DFT results

Calculations on an O atom (bonded to 1 Si at 1.67 Å and 2 Hf at 2.12 to 2.31 Å; 5.3 Å from the defect's centre; 0.5 Å into the monoclinic HfO2 from the interface) at an O vacancy (charge 0; 1.9 Å into the amorphous SiO2 from the interface) in a stack of monoclinic-phase (001) HfO₂ on top of a-SiO₂ with HSE06 (remark: one small model of the interface) yield an intrinsic-atomic-orbital (IAO) charge of O (ground state) of -0.86 e. Calculations on a Zn atom (bonded to 5 O at 1.88 to 2.36 Å) in amorphous Ga-Zn oxide (Ga:Zn = 1:5) (defect-free, quenched sample 4) with HSE06 on r2SCAN geometries (remark: such values missed their lab check; a learned potential made the glass) yield a quadrupole coupling C_Q of ⁶⁷Zn of -40.8 MHz. With HSE06, we obtain for O-site S in monoclinic ZrO₂ (charge +1, spin 1/2, on the O site with 3 Zr at a mean 2.09 Å, about C1 symmetry, nucleus: O with 3 Zr at 2.07 to 2.25 Å and 1 S at 2.34 Å, 2.34 Å from the atom with the most spin) (remark: this charge is never the stable one) a net p spin on the atom (in its PAW sphere) of 0.239 electrons. With r2SCAN, we obtain for a Ga atom (bonded to 5 O at 1.82 to 2.22 Å) in amorphous In-Ga mixed oxide with a molar In-to-Ga ratio of 3:1 (pristine, quenched model 7) (remark: such values missed their lab check; a learned potential made the glass) a quadrupole coupling C_Q of ⁷¹Ga of 16.0 MHz and a field-gradient asymmetry η of 0.66. With r2SCAN, we obtain for one additional F atom incorporated in an amorphous TaN matrix (average over structural realizations) (remark: not checked against measurements; a most stable site has a host atom moved to another place, and a lower one may have been missed; an unconverged hop may be higher; leaves out a cell with no converged saddle; a learned potential made the glass) a zero-point correction to the activation energy of diffusion of 0.00 eV. Calculations on the complex formed by an O interstitial and Hf-site W in ordered Hf₀.₅Zr₀.₅O₂ in Pc (polar orthorhombic phase, Hf and Zr in alternate (001) planes, charge 0, at a 3-fold site of O, C1 symmetry, local vibrational mode: the 2nd highest of 2, mostly of atoms other than the defect's O) with r2SCAN (remark: may lie within the host's longitudinal optical band) yield a share of the mode's kinetic energy (on an O 2.44 Å from the defect's O) of 0.37, a share of the mode's kinetic energy (on a nearby O) of 0.18, a share of the mode's kinetic energy (on an O 2.28 Å from the defect's O) of 0.10, a share of the mode's kinetic energy (on the defect's O) of 0.08 and a share of the mode's kinetic energy (on an O 2.72 Å from the defect's O) of 0.04. Calculations on a C atom (in C4F3; bonded to 2 C, and to N of the surface) of reacted hexafluorobutadiene (split into 3 × F (on Al) and C4F3 (on Al and N)) on bare AlN(10-10) (coverage 1.08 per nm²) with r2SCAN on r2SCAN+rVV10 geometries (remark: other products may be lower) yield a Bader charge of C (ground state) of 0.74 e. Calculations on polar Pca2₁ ZrO₂ with anion-site N at 3.12% and charge-compensating O vacancies at 1.56% of the O sites ((001) film, 0% biaxial strain, Zr₃₂O₆₁N₂ supercell, uniform switching with O crossing the cation planes via Pbcm) with PBEsol (remark: the same calculation in r2SCAN+rVV10 missed its lab check; real films switch at far lower fields) yield an intrinsic coercive field from the path's steepest slope (forward) of 16.2 MV/cm and an intrinsic coercive field from the path's steepest slope (backward) of 15.5 MV/cm. With r2SCAN, we obtain for diffusion of interstitial S in trigonal Ni₂Al₃ in P-3m1 (resting state S_Ni plus kicked-out Ni, rate-limiting saddle of three-dimensional migration, CN = 5 Al, off-lattice host Ni) a shortest S-Al distance of 2.22 Å and a distance of S from the nearest ideal Ni site (a vacated one) of 0.82 Å. With ωB97M(2) with measured sublimation enthalpies, we obtain for the reaction WBr5(g) + 5/3 (CH3)2NNH2(g) → W(s) + 5/3 CH3NCH2(g) + 5/6 N2(g) + 5 HBr(g) (remark: the same calculation in ωB97M-V missed its lab check) a reaction enthalpy at 298 K of 0.78 eV. Calculations on near-surface N out-diffusion in Rh(100) (N coverage 10.4 atoms/nm² (6 per cell), most weakly bound atom moving from its most stable subsurface site (depth ≤ 2.15 Å) to its most stable surface site, the rest staying adsorbed) with BEEF-vdW + harmonic transition-state theory on rescaled rev-vdW-DF2 geometries and vibrations (remark: not checked against measurements; a whole plane shifted sideways, so it may depend on the slab's size; metastable, as a structure with one of the layer's atoms under the surface lies lower; a lower route may have been missed) yield a log10 of the rate constant in s⁻¹ (200 °C) of 8.9, a log10 of the rate constant in s⁻¹ (300 °C) of 9.7 and a log10 of the rate constant in s⁻¹ (400 °C) of 10.2. Calculations on the complex formed by Al-site Zn and Al-site Ge in alpha-Al₂O₃ in R-3c (lowest formation energy configuration for each q) with r2SCAN (remark: the pair may not be bound; not checked against measurements) yield a relaxation volume (charge -2, Fermi level at the valence band top) of 18.3 Å³, a relaxation volume (charge -2, Fermi level at the conduction band bottom) of 2.4 Å³, a slope of the formation energy with tensile biaxial strain in the (001) plane (charge -2, Fermi level at the valence band top) of -730 meV/%, a slope of the formation energy with tensile strain under uniaxial stress along [100] (charge -2, Fermi level at the valence band top, minimum over orientations) of -289 meV/% and a slope of the formation energy with tensile strain under uniaxial stress along [100] (charge -2, Fermi level at the valence band top, maximum over orientations) of -240 meV/%. With RPBE, we obtain for interstitial C next to a vacancy of Al in Al3Zr in I4/mmm (vacancy on the 4e Al site, in a hole beside the vacant site, D023 structure) (remark: not checked against measurements) a formation energy relative to that of off-center C on Al's site, at the 4e Al site of -0.55 eV, a formation energy relative to that of C's most stable site (extreme Al-rich limit, where a native defect costs no energy) of 1.54 eV, a formation energy relative to that of C's most stable site (extreme Zr-rich limit, where a native defect costs no energy) of 0.69 eV and a formation energy relative to that of C's most stable site (chemical potentials midway between their two extremes) of 1.10 eV. With PBEsol on HSE06 geometries, we obtain for the complex formed by Ga-site Ge and Ga-site Ca in wurtzite GaN in P6₃mc (charge +1, spin 1/2, about C1 symmetry, nucleus: Ge with 4 N at 1.83 to 1.89 Å, part of the defect, 4.92 Å from the atom with the most spin) (remark: the isotropic part lacks core polarization) an isotropic ⁷³Ge hyperfine coupling a of 0.34 MHz and an axial ⁷³Ge hyperfine coupling b (A∥ = a + 2b) of -0.01 MHz. With PBEsol on r2SCAN+rVV10 geometries, we obtain for a (100) superlattice of anatase TiO2 and HfO2 (3 and 1 cation planes in turn, stress-free, space group P21/m, the ideal anatase cell's axes) (remark: this method missed its lab check) an optical permittivity along a of 6.21, an optical permittivity along b of 6.00 and an optical permittivity along c of 5.62. Calculations on a bilayer of SnSSe (S-Sn-Se from the bottom) sliding from AbC AcB to AbC BaC stacking (stacking notation starts at the bottom, capitals mark anions) with LDA (remark: not checked against measurements) yield a peak interlayer shear stress (out of AbC BaC stacking) of 663 MPa. Calculations on In-site Al in cubic In₂O₃ (charge 0, S6 symmetry, local vibrational mode: the only one, in a phonon gap) with RPBE at r2SCAN's lattice (remark: its lab check passed, but had no case like this) yield a harmonic wavenumber of 277 cm-1. Calculations on the complex formed by Hf-site W and Hf-site Si in baddeleyite-type HfO₂ (charge -2, spin 1, about C1 symmetry, nucleus: O with 1 Si at 1.67 Å and 2 Hf at 2.11 to 2.19 Å, 4.43 Å from the atom with the most spin) with HSE06 (remark: may be spin-contaminated) yield a principal ¹⁷O hyperfine value (smallest in size) of 26.8 MHz, a principal ¹⁷O hyperfine value (middle in size) of 27.9 MHz, a principal ¹⁷O hyperfine value (largest in size) of 40.6 MHz and a core-polarization part of the isotropic ¹⁷O hyperfine coupling of -2.69 MHz. With PBEsol ΔSCF on r2SCAN+rVV10 geometries, we obtain for an N atom (in C4H10N; bonded to 2 C, and to 2 Mo of the surface) of reacted Hf(NEt2)4 (split into C12H30HfN3 (on O) and C4H10N (on Mo)) on Mo(110) with one threefold-site O atom per two top-layer Mo atoms (2×1 periodicity) (surface coverage 0.55 nm⁻²) (remark: its lab check passed, but had no case like this; other products may be lower) a core-level N 1s binding energy (from the Fermi level, calibrated to one measured line) of 398.26 eV. With HSE06, we obtain for Zn-site Mn in wurtzite ZnO in P6₃mc (charge 0, spin 5/2, about C3v symmetry, nucleus: O with 4 Zn at 1.97 to 1.98 Å, 4.97 Å from the atom with the most spin, mean of 9 alike) an isotropic ¹⁷O hyperfine coupling a of -0.41 MHz, an axial ¹⁷O hyperfine coupling b (A∥ = a + 2b) of -0.11 MHz, a quadrupole coupling eQVzz/h of ¹⁷O of -0.11 MHz, a net spin on the atom (in its Voronoi cell) of 0.001 electrons and a net p spin on the atom (in its PAW sphere) of 0.001 electrons. With r2SCAN+rVV10, we obtain for a gain peak (mostly the O-H stretch of hydrogen-bonded OH bonded to Ga) in the infrared difference spectrum (after less before, reacting groups only, field normal to the surface, 20 cm-1 line width) of the step O-H* + Si(OEt)4 → O-Si(OEt)3* + EtOH on amorphous InGaZnO₄ with a surface OH density of 6.9 nm⁻² (in-plane cell area of 1.2 nm²) (remark: such values missed their lab check in r2SCAN+rVV10; one small patch, and a learned potential made the glass; the product may have lower forms) a harmonic wavenumber of 3636 cm-1. With r2SCAN, we obtain for (110) cleavage of cubic CeO₂ in Fm-3m (fluorite structure, cleaved between atomic layers 1.92 Å apart, both surfaces terminated by Ce and O) (remark: on a k-mesh that may miss the band edges) a theoretical band gap (at a rigid opening of 0.15 Å) of 2.07 eV, a theoretical band gap (at a rigid opening of 0.3 Å) of 1.95 eV, a theoretical band gap (at a rigid opening of 0.45 Å) of 1.85 eV, a theoretical band gap (at a rigid opening of 0.52 Å) of 1.82 eV, a theoretical band gap (at a rigid opening of 0.6 Å) of 1.78 eV and a theoretical band gap (at a rigid opening of 0.8 Å) of 1.70 eV. With ωB97M-V/C-PCM//B3LYP-D4, we obtain for the aqueous cleavage of the Si-Si bond of SiH(OSiH3)2-SiH3 (a cluster model of silicon's native oxide) by water (helped by NH3) (explicit solvation by 3 further H2O, 1 mol dm⁻³ etchant, associative mechanism as an alternative to the lowest route found) (remark: this method missed its lab check) a Gibbs energy barrier at 25 °C (largest rise from the reactants or any minimum reached first) of 56.6 kJ/mol. With PBE0-D3(BJ) on r2SCAN+rVV10 geometries, we obtain for the reaction Si-N + H2 → Si-H + H-N of one molecule with one Si-N bond in vitreous Hf₂Si₂O₅N₂ (at one 1.68 Å bond picked for a low transition state, with the attacked Si bonded to 2 O and 2 N, and the leaving N to 2 Si and 1 Hf at angles of 121° and 128° to the bond) (remark: the same calculation in r2SCAN+rVV10 missed its lab check on reaction energies; a learned potential made the glass; other bonds change too; the search is unsure in glasses with a metal; the attacked bond doesn't fully break) a reaction energy (from the free gas and the empty glass, negative if favourable) of 0.24 eV.